DFT results

Within r2SCAN, an H atom (of a hydroxyl; nearest O at 1.043 and 1.45 Å; its O has Ga at 2.02 Å (which has 3 O), In at 2.19 Å (5 O), In at 2.29 Å (7 O)) at interstitial H (charge -1; as a hydroxyl; nearest metals Ga at 2.4 Å, In at 2.7 Å, In at 2.7 Å, In at 2.8 Å and In at 2.8 Å) in amorphous indium gallium zinc oxide with an atomic ratio of In:Ga:Zn = 2:1:1 (remark: such values missed their lab check, which had only other elements; a learned potential made the glass; metals trap two of the electrons, and in HSE06 such forms are almost never as stable as charge +1) is found to have a C_Q(²H) of 0.114 MHz and a quadrupolar asymmetry of 0.05. V on Si's site at the Lomer edge dislocation in Si (Fd-3m) (Burgers vector 1/2⟨110⟩, line along ⟨110⟩, glide plane (001), core structure: 5/7 ring, one defect per 15.4 Å of line) was studied in HSE06 on r2SCAN geometries (remark: the same calculation in r2SCAN missed its lab check; the crystal between the cell's cores is strongly sheared), where its dislocation binding energy for a Fermi level 0.23 eV above the valence band maximum, positive if attractive equals 1.29 eV and its dislocation binding energy for a Fermi level 0.93 eV above the valence band maximum, positive if attractive equals 1.30 eV. Within DD-RSH-CAM, substitutional manganese on the silicon site in β-silicon nitride (remark: less sure for a partly filled d or f shell; a charge may not be stable; the carriers may be the host's own; this method missed its lab check) is found to have a (+3/+2) defect level above the top of the valence band of 0.22 eV, a (+3/+2) defect level below the bottom of the conduction band of 6.66 eV, a (+2/+1) defect level above the top of the valence band of 0.41 eV and a (+2/+1) defect level below the bottom of the conduction band of 6.47 eV. Within PBEsol + Boltzmann transport with electron-phonon scattering, CsCl-type MgAu (remark: the same calculation in r2SCAN missed its lab check) is found to have a resistivity due to electron-phonon scattering at 295 K of 5.58 uOhm cm and a phonon-limited electron mean free path at 295 K, calculated as ρλ divided by the phonon-limited resistivity of 15.6 nm. Within r2SCAN-D4/SMD//B3LYP-D4 with no outer waters, the reaction [Ag(H2O)5]⁺ + C2H7NO ⇌ [Ag(C2H7NO)(H2O)]⁺ + 4 H2O in water (ligand, in any protonation state: ethanolamine) (remark: the same calculation in ωB97M-V/SMD missed its lab check; the method's mean absolute error on like measurements is 8.8 log units; a structure keeps a stray imaginary mode) is found to have a log10 of the complex formation constant at 25 °C of 8.3. nitrogen vacancy near the Si3N4/Si(001) interface (in a-Si3N4 3.2 Å from interface 1, at a site bound to 3 Si, Fermi energy at the Si valence-band edge, against the isolated N2 molecule) was studied in HISS (remark: one site in one model; not checked against measurements), where its formation energy for a defect charge of +1 equals 2.57 eV and its formation energy for a defect charge of 0 equals 3.40 eV. vacancy-compensated Sc-doped Pca2₁ Hf0.5Zr0.5O2, Sc on 6.25% of cation sites and vacancies on 1.56% of O sites (coherently strained (111) film, +2% biaxial, disorder represented by one Hf15Zr15Sc2O63 quasirandom cell, single ferroelectric domain, 1-axis long, 3-axis parallel to the fluorite-referenced polarization) was studied in LDA (remark: not checked against measurements), where its elastic constant C11 equals 348 GPa, its elastic constant C22 equals 384 GPa, its elastic constant C33 equals 384 GPa, its elastic constant C23 equals 125 GPa, its elastic constant C13 equals 106 GPa and its elastic constant C12 equals 134 GPa. the gas-phase reaction TaF5(AsH3) → TaF5 + AsH3 was studied in ωB97M(2)//PBE0-D3(BJ) (remark: not checked against measurements), where its bond-breaking enthalpy at 298 K equals 48.0 kJ/mol. the gas-phase DEA channel WO(NH2)2 + e⁻ → WO(NH2)⁻ + NH2 was studied in r2SCAN-D4//ωB97X-D3(BJ) (remark: not checked against measurements; a ground state's spin is unsure), where its thermodynamic threshold energy at 0 K equals 3.46 eV. An In atom (with a share of the trapped electrons; neighbours O at 2.16, 2.23, 2.27, 2.31 and 2.44 Å; nearest metal Zn at 2.71 Å; 1.89 Å from the defect) at an O vacancy (charge 0; the missing O was bonded to 2 In and 1 Zn; nearest metals Zn at 1.7 Å, In at 1.9 Å, In at 2.1 Å, In at 3.3 Å and Zn at 3.5 Å) in amorphous indium gallium zinc oxide with an atomic ratio of In:Ga:Zn = 2:1:3 was studied in HSE06 on r2SCAN geometries (remark: such values missed their lab check, which had only other elements; a learned potential made the glass; it may ionize in a larger cell), where its ¹¹⁵In nuclear quadrupole coupling constant (C_Q) equals 246 MHz and its quadrupolar asymmetry equals 0.77. Within LAK on r2SCAN geometries, an O atom (bonded to 3 Ga; 2.92 Å from the defect) at an O vacancy (charge 0; the missing O was bonded to 3 Ga; nearest metals Ga at 1.1 Å, Ga at 1.7 Å, Ga at 2.6 Å, Ga at 3.1 Å and Ga at 3.5 Å) in non-crystalline Ga2O3 (remark: such values missed their lab check; a learned potential made the glass) is found to have a ¹⁷O quadrupolar coupling constant C_Q of 6.33 MHz. C on O's site next to N on O's site in monoclinic HfO2 (P21/c) (charge +2, at a 3-fold site of O, C1 symmetry, local vibrational mode: the only one, mainly a stretch of N-C) was studied in r2SCAN, where its kinetic energy distribution (KED) fraction for the C atom in the defect equals 0.55 and its kinetic energy distribution (KED) fraction for the N atom in the defect equals 0.46. One impact of a neutral 50 eV Ar atom on rearranged form of amorphous SiO2 with F (incident along the normal, aimed at a point 0.1 Å from the middle of the widest gap between the top atoms, on a line that passes 1.84 Å from F 0.5 Å below the top and 1.56 Å from O 1.2 Å below the top, slab at 0 K) was studied in r2SCAN+rVV10 on r2SCAN geometries (remark: not checked against measurements; a longer run might end differently; one trajectory, not a mean; a learned potential made the glass), where its lasting energy change (of the relaxed slab holding the Ar and whatever left it, at rest, over the untouched slab and the free projectile) equals 3.71 eV. Within LAK on r2SCAN geometries, an In atom (bonded to 5 O; 3.93 Å from the defect) at an O vacancy holding two H (charge 0; as two H on metals; the missing O was bonded to 3 In and 1 Zn; nearest metals In at 1.9 Å, In at 2.5 Å, In at 2.5 Å, Zn at 2.6 Å and In at 3.6 Å) in amorphous indium gallium zinc oxide with an atomic ratio of In:Ga:Zn = 5:1:3 (remark: such values missed their lab check, which had only other elements; a learned potential made the glass) is found to have a ¹¹⁵In nuclear quadrupole coupling constant (C_Q) of 157 MHz. thermal ALD of Ru on Ru(0001) from Ru(EtCp)(dmpd), then O2, then NH3 (doses: 10 Pa for 2 s then 100 Pa for 10 s then 100 Pa for 10 s, with 5 s purges, dmpd: 2,4-dimethylpentadienyl) was studied in a mean-field microkinetic model on optB88-vdW//rev-vdW-DF2 (worse than guessing on published processes) (remark: this model missed its lab check; the model has no sink for the precursor's carbon, so any that stays limits growth; no sign that the precursor is stable), where its top of the ALD temperature window over a 50 to 400 °C sweep equals 400 °C. Substitutional rhodium on the zirconium site in monoclinic zirconium oxide (P2_1/c) (lowest-energy structure taken separately for each charge) was studied in HSE06 (remark: not checked against measurements), where its lowest diagonal component of the elastic dipole tensor in its principal axes, for charge state -3 and a Fermi level at the valence band edge (positive if it swells the crystal) equals -3.8 eV, its intermediate principal value of the elastic dipole tensor (positive = expansive) for charge state -3, Fermi level at the VBM equals 11.9 eV and its maximum principal elastic dipole, charge -3, EF − E_VBM = 0 (positive for expansion) equals 17.1 eV. A silicon vacancy defect in tetragonal Zr2Si (dizirconium silicide) (I4/mcm) was studied in RPBE + dilute-defect thermodynamics with r2SCAN vibrations (remark: the same calculation in r2SCAN missed its lab check on diffusion in compounds), where its lg cd at thermal equilibrium, 400 °C, stoichiometric material, cd per lattice site equals -16.4, its log₁₀ of the thermal-equilibrium defect concentration per lattice site at 400 °C for an 0.2 at.% Si excess equals -25.7 and its log₁₀ of the thermal-equilibrium defect concentration per lattice site at 400 °C for an 0.2 at.% Zr excess equals -4.0. Substitutional indium on the tin site in alpha-stannous oxide (P4/nmm) (in the q = -1 charge state) was studied in r2SCAN (remark: such values missed their lab check), where its initial-state O 1s core-level shift (CLS) in binding energy vs. pristine bulk, mean over 4 atoms 2.4 Å from the defect centre equals -0.40 eV. Within r2SCAN+rVV10, SiH2Cl2 on Mo(110) precovered with 0.5 ML O in threefold hollow sites, (2×1) cell (adsorbed as the whole molecule, 0.89 per square nanometre) (remark: at best metastable, as a reacted form is lower in r2SCAN+rVV10) is found to have a closest nonbonded contact between adsorbate Cl and surface Mo of 3.29 Å, a largest change in Si-Cl bond length on adsorption of 0.018 Å and a largest change in Si-H bond length on adsorption of -0.005 Å. An O atom (bonded to 3 In and 1 Ga; 3.92 Å from the defect) at interstitial H (charge +1; as a hydroxyl; nearest metals Zn at 2.3 Å, Ga at 2.5 Å, Zn at 2.6 Å, Ga at 2.7 Å and Zn at 3.4 Å) in amorphous InGaZnO4 was studied in r2SCAN (remark: such values missed their lab check; a learned potential made the glass), where its ¹⁷O quadrupolar coupling constant C_Q equals 3.53 MHz and its quadrupolar asymmetry equals 0.10. Within rev-vdW-DF2, the reaction Rh(EtCp)(chd)(g) + 9/4 CH3OH(g) → Rh(s) + 13/2 C2H4(g) + 9/4 CO(g) (chd: 1,3-cyclohexadiene) (remark: this method missed its lab check, putting depositions too far uphill) is found to have a reaction energy from total electronic energies of 5.14 eV, a Gibbs free energy change at 200 °C for gaseous reactants and products each at 1 bar of 0.19 eV, a Gibbs free energy change at 300 °C for gaseous reactants and products each at 1 bar of -0.72 eV and a Gibbs free energy change at 400 °C for gaseous reactants and products each at 1 bar of -1.62 eV. Within r2SCAN, an H atom (neighbours Zn at 1.66 Å (which has 3 O), Zn at 1.83 Å (4 O); nearest O at 2.42 and 2.60 Å) at interstitial H (charge -1; as H on metal; nearest metals Zn at 1.7 Å, Zn at 1.8 Å, Ga at 2.2 Å, Zn at 2.9 Å and Zn at 3.1 Å) in amorphous indium gallium zinc oxide with an atomic ratio of In:Ga:Zn = 1:1:2 (remark: such values missed their lab check, which had only other elements; a learned potential made the glass; usually not the lowest form at this charge; includes a lasting rearrangement of the glass) is found to have a C_Q(²H) of 0.032 MHz and a quadrupolar asymmetry of 0.78. Within r2SCAN ΔSCF on r2SCAN+rVV10 geometries, an Al atom (bonded to H and 3 Cl) of intact adsorbed AlCl3 on Si0.5Ge0.5(100)-(2×1), with one H on each dimer atom (coverage 0.82 per nm²) (remark: its lab check passed, but had no case like this; one random arrangement of the alloy; its calibration, in a metal, may not carry over) is found to have an Al 2p3/2 BE (vs. E_vac of the adsorbate-free surface, one-point calibration to experiment) of 79.64 eV. An O atom (bonded to 3 In and 1 Ga; 2.89 Å from the defect) at an O vacancy holding one H (charge +1; as H on metal; the missing O was bonded to 4 In; nearest metals In at 2.2 Å, In at 2.3 Å, In at 2.4 Å, In at 2.5 Å and In at 3.7 Å) in amorphous indium-gallium oxide (1:1 In:Ga) was studied in HSE06 on r2SCAN geometries (remark: such values missed their lab check; a learned potential made the glass), where its ¹⁷O quadrupolar coupling constant C_Q equals 2.80 MHz.